## Ni2MnGeO6 (R3), temperature: 300 K
r2SCAN+U results
a-axis lattice thermal conductivity: 17 W/m·K
κ_lat (b axis): 17 W/m·K
κ_L,c: 17 W/m·K